First-principles data

Within r2SCAN, Ge₈NiY₄ in #25 is found to have a first-stage gravimetric Al uptake capacity of 4.1 %. AlMg₃ in #221 was studied in r2SCAN, where its first-stage gravimetric Al uptake capacity equals 27.0 %. CIn₂La₆ in #225 was studied in r2SCAN, where its first-stage gravimetric Al uptake capacity equals 1.7 %. GeNbTe₆ in #12 was studied in r2SCAN, where its first-stage gravimetric Al uptake capacity equals 1.2 %. BaGe₂Mg₃ in #12 was studied in r2SCAN, where its first-stage gravimetric Al uptake capacity equals 5.6 %. CLa₃S₂ in #70 was studied in r2SCAN, where its first-stage gravimetric Al uptake capacity equals 1.6 %.